DFT results

Fe5Co3Pt8 (Pm), neutral Co on the Fe site (Co_Fe) (site 4 of 5), 32-atom host supercell | LDA | density of electronic states g(E) within roughly 0.4 eV on either side of the Fermi level: 0.999 states/eV per atom | spin polarization P close to the Fermi level: -43.42 % | net spin magnetisation per cell: 44.12 Bohr magnetons | maximum local spin moment: 2.971 Bohr magnetons
yttrium selenide fluoride (P63/mmc) | vdW-DF-cx | calculated smallest direct gap: 2.624 eV
C40 tantalum disilicide | PBEsol | density of electronic states g(E) within roughly 0.4 eV on either side of the Fermi level: 0.305 states/eV per atom
SrScPd2Al (I-4m2) | LDA | density of electronic states g(E) within roughly 0.4 eV on either side of the Fermi level: 0.730 states/eV per atom
chalcopyrite-type CuPN2, Ge-for-N substitution (Ge_N), substitution level 1/16 | PBEsol+D3(BJ) (remark: doubtful: it includes the strain energy of another functional's geometry) | ΔE_sub: 4.7 eV
MgPb2S2Se (P3m1) | HISS+SOC | calculated largest E_g near the Fermi energy: 0.783 eV | calculated HOMO-LUMO gap: 0.783 eV
(100) La2Rh2In3 surface (C2/m), film 9.4 angstroms in thickness | r2SCAN+SOC | density of electronic states g(E) within roughly 0.2 eV on either side of the Fermi level: 0.715 states/eV per atom
Ba2MgAg2 (P4/mbm), neutral Ag self-interstitial (Ag_i), 30-site supercell, all Δμ = 0 relative to the elemental phases | PET-MAD-S 1.6 (machine-learned potential) | defect formation energy: 0.2 eV
Sc2Rh4Pt2B (I4/mmm) | r²SCAN | a-axis lattice constant: 5.690 Å | lattice parameter c: 7.975 Å
GaSe (P-6m2), Pb substituting for Se (site 2 of 2), 1 in 16 | PBEsol (remark: doubtful: it includes the strain energy of another functional's geometry) | ΔE_sub: 2.5 eV
Nb3GaC2 (P63/mmc), Zn-for-Ga substitution (Zn_Ga), substitution level 1/8 | SevenNet-l3i5 (machine-learned potential) | ΔE_sub: 0.5 eV
TaRhCu3Ni (R3m) | PBEsol | longitudinal sound velocity v_l (polycrystalline): 5.495 km/s | transverse sound velocity v_t of the polycrystalline aggregate: 2.879 km/s | Debye temperature Θ_D from the average sound velocity: 415.8 K
AgCuNiSn (P21/m), neutral vacant Cu site (Va_Cu), 32-site supercell, all Δμ = 0 relative to the elemental phases | HSE06 (remark: doubtful: it includes the strain energy of another functional's geometry) | defect formation energy: 0.2 eV
(001) MgAgF4 surface (P21/c), film 5.4 angstroms in thickness | LDA | γ_surf: 0.8 J m-2
Ir6Zn3Al2Ga (Cmmm) | r2SCAN+SOC | density of electronic states g(E) within roughly 0.4 eV on either side of the Fermi level: 0.291 states/eV per atom | mixing energy relative to Ir2ZnAl and Ir2ZnGa in the P4/mmm structure: 0.726 meV per atom
Ca2MnRh3 (R-3m), neutral Rh-on-Mn antisite, 36-atom cell | PBEsol | average nearest-neighbor outward relaxation at the defect site: 0.052 Å | maximum atomic displacement in the host lattice: 0.063 Å